DFT results

Cd2HgSe3 (space group P3m1), neutral Cd vacancy (site 2 of 2), 24-atom cell, from the pure elements by PBEsol -> formation enthalpy 3.03 eV
dhcp Pd (space group P63/mmc), neutral H interstitial, 36-atom cell, from the pure elements by r2SCAN -> formation enthalpy -0.09 eV
In3GaSe3S (space group P3m1), neutral S-on-Se antisite (site 3 of 3), 32-atom cell, from the pure elements by PBE+D3 (remark: doubtful: it includes the strain energy of another functional's geometry) -> formation enthalpy -0.25 eV
orthorhombic AlZr3N (space group Cmcm), neutral zirconium monovacancy (VZr) (15-fold site), 30-atom cell, from the pure elements by PBE -> formation enthalpy 3.49 eV
Zn3SeTe2 (space group P3m1), neutral Te vacancy (site 3 of 4), 36-atom cell, from the pure elements by PBEsol -> formation enthalpy 2.97 eV
rhombohedral In7Te10 (space group R32), neutral indium monovacancy (VIn) (site 3 of 3), 34-atom cell, In-rich by PBEsol -> formation enthalpy 1.93 eV
rhombohedral Ge4S7Se (space group R3m), neutral sulfur monovacancy (VS) (site 2 of 3), 24-atom cell, from the pure elements by PBE+D3(BJ) (remark: doubtful: it includes the strain energy of another functional's geometry) -> formation enthalpy 1.23 eV
Ca2Mg4AsBi3 (space group P3m1), neutral Mg-on-Ca antisite (6-fold site), 30-atom cell, from the pure elements by PBEsol -> formation enthalpy 1.74 eV
MgCdZn4O6 (space group P3m1), neutral Mg-on-Zn antisite (site 4 of 4), 36-atom cell, from the pure elements by PBEsol -> formation enthalpy -2.46 eV
rhombohedral CdMgTe2 (space group R3m), neutral antisite magnesium on the cadmium sublattice (MgCd), 28-atom cell, from the pure elements by SevenNet-l3i5 (machine-learned potential) -> formation enthalpy -0.81 eV
PbSiGe2 (space group R3m), neutral Pb-on-Si antisite, 28-atom cell, from the pure elements by revPBE (remark: doubtful: it includes the strain energy of another functional's geometry) -> formation enthalpy 0.70 eV
cubic TiSc3N4 (space group Pm-3m), neutral antisite titanium on the scandium sublattice (TiSc), 32-atom cell, from the pure elements by PBE -> formation enthalpy 0.32 eV
rhombohedral YRbS2 (space group R-3m), neutral sulfur monovacancy (VS), 28-atom cell, from the pure elements by optB88-vdW (remark: doubtful: it includes the strain energy of another functional's geometry) -> formation enthalpy 5.58 eV
trigonal Ti3GaBe2 (space group P-3m1), neutral antisite beryllium on the titanium sublattice (BeTi) (next to 6 Be, 2 Ga and 6 Ti), 36-atom cell, from the pure elements by SevenNet-l3i5 (machine-learned potential) -> formation enthalpy 0.82 eV
PbRe2O6 (space group R-3m), neutral O interstitial, 27-atom cell, from the pure elements by PBE -> formation enthalpy -0.52 eV
orthorhombic Al2GaBN4 (space group Aem2), neutral native nitrogen interstitial (N_i), 32-atom cell, from the pure elements by MS2 (remark: doubtful: it includes the strain energy of another functional's geometry) -> formation enthalpy 3.60 eV